First-principles data

Within transition-state theory on ωB97M-V//r2SCAN+rVV10, the reaction SiCl2(g) + Cl* → SiCl3* (insertion in a surface bond) at a surface Si atom on biaxially strained Cl-covered Si(001)-(2×1), ε = −3.0% (2.22 nm² cell) (remark: not checked against measurements) is found to have a lg(r/s⁻¹) per free surface site, gas → TS, 1 Torr, 400 °C of -2.0, a lg(r/s⁻¹) per free surface site, gas → TS, 1 Torr, 600 °C of -1.2, a lg(r/s⁻¹) per free surface site, gas → TS, 1 Torr, 800 °C of -0.7, a lg(r/s⁻¹) per free surface site, gas → TS, 1 Torr, 1000 °C of -0.3, a log10[k(400 °C)/s⁻¹], starting from the adsorbed state of 6.6 and a log10[k(600 °C)/s⁻¹], starting from the adsorbed state of 7.7.

Within transition-state theory on HSE06-D3(BJ)//r2SCAN+rVV10, the reaction SiCl4(g) → SiCl3* + Cl* (dissociative adsorption; SiCl3 goes to the C atom and Cl to the Si atom) at an atom of a step's edge and the lower terrace's nearest (bare Si and bare C) on 4H-SiC(000-1) with single-bilayer steps and hydrogen passivation everywhere but the reaction site (2.62 nm² cell) (remark: r2SCAN+rVV10 missed its lab check on barriers) is found to have a lg(r/s⁻¹) per free surface site, gas → TS, 1 Torr, 1100 °C of 1.9, a lg(r/s⁻¹) per free surface site, gas → TS, 1 Torr, 1350 °C of 1.8, a lg(r/s⁻¹) per free surface site, gas → TS, 1 Torr, 1600 °C of 1.8, a log10[k(1100 °C)/s⁻¹], starting from the adsorbed state of 10.1, a log10[k(1350 °C)/s⁻¹], starting from the adsorbed state of 10.3 and a log10[k(1600 °C)/s⁻¹], starting from the adsorbed state of 10.4.

Within transition-state theory on rev-vdW-DF2//r2SCAN+rVV10, the etch step HCl(g) → Cl (on 1 Ti) + H (on 1 O) (HCl splitting its H-Cl bond, starting over Ti and O) on anatase TiO2(001) hydroxylated to 4.7 terminal OH per nm² (1.28 nm² cell) (remark: not checked against measurements) is found to have a log10 of the pseudo-first-order rate constant in s⁻¹ per free site, from the gas at 1 Torr and 25 °C of 3.3, a log10 of the pseudo-first-order rate constant in s⁻¹ per free site, from the gas at 1 Torr and 250 °C of 3.1, a log10 of the pseudo-first-order rate constant in s⁻¹ per free site, from the gas at 1 Torr and 600 °C of 3.2, a log10 of the kinetic constant in s⁻¹ for the adsorbed molecule passing over the barrier at 25 °C of 9.2 and a log10 of the kinetic constant in s⁻¹ for the adsorbed molecule passing over the barrier at 250 °C of 10.4.

The etch step ClF3(g) → ClF2 (near the surface, with no covalent bond to it) + F (on 1 B), where the ClF2 is held as an anion (ClF3 breaking its Cl-F bond) on monolayer h-BN (1.35 nm² cell) was studied in transition-state theory on rev-vdW-DF2//r2SCAN+rVV10 (remark: not checked against measurements; a spin crossing wasn't calculated; its electronic state is in doubt), where its common logarithm of the rate in s⁻¹ per empty site for crossing the barrier from the gas at 1 Torr and 25 °C equals -0.3, its common logarithm of the rate in s⁻¹ per empty site for crossing the barrier from the gas at 1 Torr and 250 °C equals 0.8, its common logarithm of the rate in s⁻¹ per empty site for crossing the barrier from the gas at 1 Torr and 600 °C equals 1.6, its log base 10 of the per-second reaction rate constant of the adsorbed species at 25 °C equals 4.2, its log base 10 of the per-second reaction rate constant of the adsorbed species at 250 °C equals 8.0 and its log base 10 of the per-second reaction rate constant of the adsorbed species at 600 °C equals 10.0.